PBE0-D3(BJ)//ωB97X-D3(BJ) gives gaseous FeCp(NH2) (name: amido(cyclopentadienyl)iron) (remark: not checked against measurements; a structure keeps a stray imaginary mode) an IE_ad of 7.25 eV.

r2SCAN-D4//ωB97X-D3(BJ) gives gaseous NClBr2 (name: dibromochloroamine) (remark: not checked against measurements) an IE_ad of 9.07 eV, an EA_v of 1.76 eV, an adiabatic electron affinity of 2.84 eV and a VDE (anion) of 3.43 eV.

ωB97M-V//ωB97X-D3(BJ) predicts that gaseous CCl3Br (name: bromotrichloromethane) (remark: not checked against measurements) has an adiabatic ionization potential (cation consists of loosely bound fragments) of 9.97 eV and an adiabatic electron affinity of 1.41 eV.

ωB97M-V//ωB97X-D3(BJ) predicts that gaseous CH3CHC(O)OH (remark: not checked against measurements) has an IE_ad of 8.45 eV.

ωB97M-V//ωB97X-D3(BJ) gives gaseous ZrCl3(NH3) (name: amminetrichlorozirconium) (remark: not checked against measurements) an IE_ad of 6.27 eV.

B2GP-PLYP-D3(BJ)//ωB97X-D3(BJ) predicts that gaseous Cp (name: cyclopentadienyl radical) has an IE_ad of 8.18 eV and an adiabatic electron affinity of 1.84 eV.

ωB97M-V//ωB97X-D3(BJ) predicts that gaseous GaH(NMe2)2 (name: bis(dimethylamido)hydridogallium) (remark: not checked against measurements) has an IE_ad of 7.47 eV.

PBE0-D3(BJ)//ωB97X-D3(BJ) gives gaseous LaH (name: lanthanum monohydride) (remark: not checked against measurements) an IE_ad of 5.56 eV, an EA_v of 0.66 eV, an adiabatic electron affinity of 0.68 eV and a VDE (anion) of 0.74 eV.